Task: estimate the r2SCAN+rVV10 result for Hg1 N2 Si1 (No. 166) (external pressure of 2.5 GPa) (remark: doubtful: it includes the strain energy of another functional's geometry).
Answer: enthalpy difference with respect to the I4̄2d structure 464.0 meV atom⁻¹